{"formula": "Nb4V2CN5", "sg": "P3m1", "xc": "r2SCAN", "unit-cell parameter a [angstrom]": 2.933, "c-axis length [angstrom]": 16.21}